Computed values

orthorhombic Mn6MoW2 [No. 69]
functional: r2SCAN
remark: doubtful
density ρ: 10.28 g/cm³
average distance from each atom to its closest neighbor: 2.620 Å
a-axis length: 4.482 Å
lattice parameter b: 8.508 Å
cell parameter along the c axis: 13.45 Å
average bond length from Mo to its 14 closest atoms: 2.819 Å

orthorhombic Ta2WTiC4 [No. 65]
functional: OFR2
remark: doubtful: it includes the strain energy of another functional's geometry
formation enthalpy: -0.63 eV/atom